{"formula": "reaction Al(Me-amd)(CH3)* → Al(CH3)* + Me-amd* on Ru(0001)", "case": "Me-amd: N,N'-dimethylacetamidinate", "xc": "rev-vdW-DF2", "remark": "this method puts whole depositions too far uphill", "ΔrE for separately adsorbed species [eV]": 0.10}
{"formula": "bare W(110) surface", "case": "reaction HfCl4 → HfCl3* + Cl* at a full inhibitor layer of CF3COOH (bound by CF3COOH → C2OF3* + O* + ½ H2; 3.4 per nm²), less one molecule per cell,, 1.48 nm² surface unit cell", "xc": "r2SCAN+rVV10", "remark": "not checked against measurements", "ΔE, separated reactants → adsorbed products [eV]": -2.15}
{"formula": "reaction Mo((CH3)3CN)* → Mo* + (CH3)3CN* on Mo/Si-terminated tetragonal MoSi2(110)", "xc": "RPBE//rev-vdW-DF2", "remark": "this method puts whole depositions too far uphill", "ΔrE for separately adsorbed species [eV]": 0.03}
{"formula": "reaction Ti(CH3)2Cp2* → Ti(cyclo[CCHCHCHCH])(CH3)2(Cp)* + H* on Si-terminated C49-TiSi2(021) (axes a < c < b)", "xc": "r2SCAN+rVV10//rev-vdW-DF2", "remark": "this method puts whole depositions too far uphill", "ΔrE for separately adsorbed species [eV]": -0.13}
{"formula": "the reaction CH3NCH* + O* → CH3NC* + OH* on Mo(111)", "xc": "r2SCAN+rVV10//rev-vdW-DF2", "remark": "not checked against measurements", "ΔrE for separately adsorbed species [eV]": 0.22}
{"formula": "amorphous Ta₂O₅ with 4.7 OH/nm²", "case": "reaction Ru(acac)2(CO)2 → Ru(acac)(CO)2* + acac* (Ru(acac)2(CO)2 = bis(acetylacetonato)dicarbonylruthenium), 1.27 nm² surface unit cell", "xc": "optB88-vdW//r2SCAN+rVV10", "remark": "not checked against measurements; one patch of a glass that a learned potential made; the slab has a lower form", "reaction energy with the products still adsorbed and the surface annealed, referenced to the separated reactants [eV]": -0.55}
{"formula": "the reaction CH3OH* → CH2OH* + H* on Rh(111) precovered with 6.0 CO per nm²", "case": "1.01 nm² cell", "xc": "rev-vdW-DF2", "remark": "not checked against measurements", "ΔrE for separately adsorbed species [eV]": 0.04}
{"formula": "amorphous SiO₂ after drying, with exposed, strained Si and a free OH coverage of 1.4 per nm²", "case": "reaction MoO2Cl2 → MoO2Cl2* (in which the surface's O-Si bond parts) at a full inhibitor layer of (dimethylamino)trimethylsilane (bound by SiMe3(NMe2) → SiC3H9* + C2H6N*; 0.7 per nm²), 1.45 nm² surface unit cell", "xc": "r2SCAN+rVV10", "remark": "not checked against measurements; one patch of a glass that a learned potential made; the slab has a lower form", "ΔE, separated reactants → adsorbed products [eV]": -1.71}
{"formula": "CH₂_ad → CH_ad + H_ad on Al-terminated γ-TiAl (110)", "xc": "optB88-vdW//rev-vdW-DF2", "remark": "not checked against measurements", "ΔrE for separately adsorbed species [eV]": -0.39}
{"formula": "cleavage of bromine from surface-bound SiBrI₂, with SiI₂ and Br both staying adsorbed, on tetragonal WSi₂(112) terminated by silicon", "xc": "optB88-vdW//rev-vdW-DF2", "remark": "not checked against measurements; a pose with a barely broken bond is lower", "ΔrE for separately adsorbed species [eV]": -0.57}
{"formula": "reaction Si2H6* → 2 SiH3* on Sc/Si-terminated ScSi(010) (axes c < a < b)", "xc": "optB88-vdW//rev-vdW-DF2", "remark": "not checked against measurements", "ΔrE for separately adsorbed species [eV]": -0.27}
{"formula": "SiCl₃N(CH₃)₂(ads) → SiCl₂N(CH₃)₂(ads) + Cl(ads) on Si-terminated PtSi(011) (axes b < a < c)", "xc": "r2SCAN+rVV10//rev-vdW-DF2", "remark": "not checked against measurements", "ΔrE for separately adsorbed species [eV]": -1.68}
{"formula": "amorphous Si₃N₄ with surface densities of 4.3 NH₂ and 4.3 NH per nm²", "case": "reaction EtSH → SEt* + H* (by S-H scission, opening one of the surface's Si-N bonds; EtSH = ethanethiol), 1.16 nm² surface unit cell", "xc": "r2SCAN+rVV10", "remark": "not checked against measurements; its edge-sharing tetrahedra may be unusually reactive; one patch of a glass that a learned potential made; the slab has a lower form", "ΔE, separated reactants → adsorbed products [eV]": -0.55}
{"formula": "bare Ge(001)-2×1 surface", "case": "reaction PH3(g) → PH2* + H* (dissociative adsorption; PH2 goes to the Ge atom and H to the P atom) at the two atoms of one dimer (bare Ge and bare P), surface cell area 2.56 nm²", "xc": "rev-vdW-DF2//r2SCAN+rVV10", "remark": "not checked against measurements", "reaction energy relative to the separated reactants [eV]": -1.10}
{"formula": "bare NiSi(010), in the setting Pnma, whose b is the shortest axis", "case": "reaction [C4H9S]* + HfCl4 → Cl* + [C4H9S]HfCl3* at a full inhibitor layer of butanethiol (bound by BuSH → C4H9S* + H*; 4.4 per nm²), 1.13 nm² cell", "xc": "rev-vdW-DF2//r2SCAN+rVV10", "remark": "not checked against measurements; other bonds change too; the slab has a lower form", "ΔE, separated reactants → adsorbed products [eV]": -0.63, "ΔE_rxn (separated reactants → separated products) [eV]": 1.30}
{"formula": "pristine TiN(100)", "case": "reaction [C2H6N]* + Mo(PhEt)2 → [C2H6N]Mo(PhEt)* + PhEt (Mo(PhEt)2 = bis(ethylbenzene)molybdenum) at a full inhibitor layer of bis(dimethylamino)dimethylsilane (bound by SiMe2(NMe2)2 → SiC4H12N* + C2H6N*; 1.1 per nm²), 1.78 nm² surface unit cell", "xc": "rev-vdW-DF2//r2SCAN+rVV10", "remark": "not checked against measurements; a structure isn't fully relaxed", "ΔE_rxn (separated reactants → separated products) [eV]": -0.36}
{"formula": "reaction Mo(N(CH3)2)2(NH)* → Mo(N(CH3)2)2N* + H* on Mo/N-terminated β-Mo2N(001)", "xc": "RPBE//rev-vdW-DF2", "remark": "this method puts whole depositions too far uphill", "ΔrE for separately adsorbed species [eV]": -0.57}
{"formula": "bare Cu(111) surface", "case": "reaction RuO4 → RuO3* + O* at a full inhibitor layer of HCOOH (bound by HCOOH → CHO2* + ½ H2; 6.7 per nm²), 1.48 nm² surface unit cell", "xc": "rev-vdW-DF2//r2SCAN+rVV10", "remark": "not checked against measurements; a surface atom is drawn up, over an unknown barrier; the inhibitors move aside, over an unknown barrier", "ΔE, separated reactants → adsorbed products [eV]": -0.42}
{"formula": "reaction Al(N(CH3)2)(Me-amd)* → Al(N(CH3)2)* + Me-amd* on Al-terminated RuAl(100)", "case": "Me-amd: N,N'-dimethylacetamidinate", "xc": "optB88-vdW//rev-vdW-DF2", "remark": "this method puts whole depositions too far uphill", "ΔrE for separately adsorbed species [eV]": -0.17}
{"formula": "surface reaction CH₃C(CH₂)NH₂_ads → CH₃C(CH)NH₂_ads + H_ads on NiAl(110), Al/Ni termination", "xc": "optB88-vdW//rev-vdW-DF2", "remark": "not checked against measurements", "ΔrE for separately adsorbed species [eV]": 0.18}
{"formula": "the reaction cyclo[CH2CH2CHCHCH2CHCHCH]* → cyclo[CCH2CH2CHCHCHCH2CH]* + H* on Al/Ir-terminated IrAl(110)", "xc": "RPBE//rev-vdW-DF2", "remark": "not checked against measurements", "ΔrE for separately adsorbed species [eV]": -0.17}
{"formula": "the reaction SiSiSi* → Si2* + Si* on Ir(211)", "xc": "rev-vdW-DF2", "remark": "not checked against measurements; an adsorbate's atoms are at most weakly bonded to each other", "ΔrE for separately adsorbed species [eV]": 0.50}
{"formula": "elementary step CH₃OH* + * → CH₃* + OH* on Al-terminated Al₃Ti(110)", "xc": "r2SCAN+rVV10//rev-vdW-DF2", "remark": "not checked against measurements", "ΔrE for separately adsorbed species [eV]": -1.28}
{"formula": "bare amorphous HfO2", "case": "reaction SiMe3(NMe2) → SiMe3* + NMe2* (SiMe3(NMe2) = (dimethylamino)trimethylsilane), 1.19 nm² cell", "xc": "rev-vdW-DF2//r2SCAN+rVV10", "remark": "not checked against measurements; one patch of a glass that a learned potential made", "reaction energy with the products still adsorbed and the surface annealed, referenced to the separated reactants [eV]": -2.24}
{"formula": "Si(111) terminated with one H per outermost Si atom", "case": "etch step (*Si)SiF3 + HF(g) + H2O(g) → *SiH + H2O(g) + SiF4(g) (HF breaking the last Si-Si back bond, with H2O as the proton's relay; once the site has reacted with 2 HF), surface unit cell of 1.15 nm²", "xc": "HSE06-D3(BJ)//r2SCAN+rVV10", "remark": "not checked against measurements; the product probably lies well above its usual form", "ΔE_rxn (separated reactants → separated products) [eV]": -0.76}
{"formula": "the reaction Al(CH3)2BrCl* → Al(CH3)BrCl* + CH3* on Al/Sc-terminated Al3Sc(111)", "xc": "RPBE//rev-vdW-DF2", "remark": "this method puts whole depositions too far uphill", "ΔrE for separately adsorbed species [eV]": -0.15}
{"formula": "otherwise clean Si(001)-2×1", "case": "reaction Br* + H* → HBr(g) (recombinative desorption) at neighbouring atoms of two dimers in one row (Si-Br and Ge-H), 2.36 nm² cell", "xc": "HSE06-D3(BJ)//r2SCAN+rVV10", "remark": "not checked against measurements; a state with two lone dangling bonds may have a lower, spin-polarized form", "energy of reaction to the separated products [eV]": 2.36}
{"formula": "surface reaction Ir(CO)_ad → Ir_ad + CO_ad on IrSi(011) (Si-terminated, b < a < c axis convention)", "xc": "optB88-vdW//rev-vdW-DF2", "remark": "this method puts whole depositions too far uphill", "ΔrE for separately adsorbed species [eV]": 0.94}
{"formula": "the reaction SiOC(CH3)(CHC(CH3)(O))* → acac* + Si* on Si-terminated MnP-type RhSi(011) (axes b < a < c)", "case": "acac: acetylacetonate", "xc": "r2SCAN+rVV10//rev-vdW-DF2", "remark": "not checked against measurements", "ΔrE for separately adsorbed species [eV]": 0.17}
{"formula": "the reaction Al(Me-amd)I* → AlI* + Me-amd* on Al-terminated θ-CuAl2(001)", "case": "Me-amd: N,N'-dimethylacetamidinate", "xc": "rev-vdW-DF2", "remark": "this method puts whole depositions too far uphill", "ΔrE for separately adsorbed species [eV]": 0.25}
{"formula": "vitreous MgSiO₃", "case": "reaction Mg-O + HF → Mg-F + H-O of one molecule with one Mg-O bond, at one 2.02 Å bond picked for a low product, with the attacked Mg bonded to 5 O, and the leaving O to 1 Si and 2 Mg at angles of 91° and 137° to the bond", "xc": "PBE0-D3(BJ) on r2SCAN+rVV10 geometries", "remark": "the same calculation in r2SCAN+rVV10 missed its lab check on reaction energies; a learned potential made the glass; other bonds change too; the search is unsure in glasses with a metal; counted from a lower form of the glass", "ΔE_rxn (vs. free molecule + empty glass, negative = favourable) [eV]": -1.61}
{"formula": "hydroxylated monoclinic ZrO₂(1̄11) facet bearing 4.5 bridging OH groups per square nanometer", "case": "reaction C2H3O2* + H2 → AcOH + H* at a full inhibitor layer of acetic acid (bound by AcOH + OH* → C2H3O2* + H2O; 4.5 per nm²), 1.33 nm² surface unit cell", "xc": "ωB97M-V//r2SCAN+rVV10", "remark": "r2SCAN+rVV10 missed its lab check on layers' densities and losses", "ΔE, separated reactants → adsorbed products [eV]": 1.04, "ΔE_rxn (separated reactants → separated products) [eV]": 2.35, "ΔE_des (gaseous product) [eV]": 1.31}